{"formula": "GaInO3", "sg": "R3m", "xc": "GGA-PBEsol", "remark": "without LO-TO splitting", "top optical phonon [cm⁻¹]": 633}
{"formula": "Cr2Mg4O7", "sg": "Cmce", "xc": "PBE+U", "volume [Å³ per atom]": 11}